{"formula": "monoclinic As2 W1", "sg": "C2/m", "xc": "r²SCAN", "mean distance between the tungsten site and the 11 closest atoms [Å]": 2.807}